DFT results

* Al₄Bi₃As in P4̄3m, cubic: AMSET without the carriers' screening of phonons (r2SCAN's bands fitted to HSE06's, with spin-orbit coupling) Seebeck coefficient with 10¹⁹ electrons per cm³ at 900 K by AMSET -116 μV/K, rate at which polar phonons scatter electrons in the pure crystal at 900 K 13.4 per ps
* Gd3SbO3 in C2/m, (100) surface: r²SCAN surface energy 0.75 J/m2
* SmAuAs₂ in Pnma, orthorhombic: r2SCAN, with independent particles film's extinction coefficient k at 193 nm 2.00, film's refractive index n at 193 nm 1.61, thickness for an optical density of 3 at 193 nm 54 nm
* Ti2TaC3 in Pnma: r²SCAN bulk modulus 291 GPa
* V₃GaN in Cmcm, orthorhombic: r²SCAN density 6.63 g/cm³, energy above competing phases 5 meV/atom, cohesive energy 5.09 eV/atom, states at Fermi level 0.49 per eV per atom
* CuHg₂BSe₄ in I4̄, tetragonal: Boltzmann equation in r2SCAN share of the lattice thermal conductivity that is tunnelling between modes at 300 K by the Boltzmann equation in r2SCAN 14.52 %, mean width of the phonons, as a share of their frequency, at 300 K by the Boltzmann equation in r2SCAN 4.50 %
* Ti2TcNi in Fm-3m: r²SCAN magnetic moment 0.00 μB/atom
* LaNi₂GeAs in P4/nmm, tetragonal: r²SCAN formation energy -0.86 eV/atom
* β-rubidium oxalate: r²SCAN formation energy -1.66 eV/atom
* Y2O2(O2) in C2/m, temperature: 300: HSE06 lattice thermal conductivity in its best direction at 300 K by the Boltzmann equation in HSE06 17.86 W/(m K), mean lattice thermal conductivity with one isotope of each element at 300 K by the Boltzmann equation in HSE06 16.94 W/(m K), share of the heat-carrying phonons' scattering that is by four-phonon collisions at 300 K by the Boltzmann equation in HSE06 3.0 %, free path beyond which half of the heat is carried at 300 K by the Boltzmann equation in HSE06 43.2 nm, lattice thermal conductivity along a at 300 K by the Boltzmann equation in HSE06 17.56 W/(m K), lattice thermal conductivity along b at 300 K by the Boltzmann equation in HSE06 17.82 W/(m K)
* chalcopyrite cadmium tin phosphide: HSEsol, of the electrons alone, at long wavelengths refractive index 3.133, birefringence 0.036 [experiment: refractive index 3.1 (chalcopyrite, at 1600 nm)]
* HgCd₃ in P6₃/mmc, hexagonal: r²SCAN formation energy 0.01 eV/atom [experiment: HgCd3 (phase not stated): formation enthalpy -6.52 kJ/mol]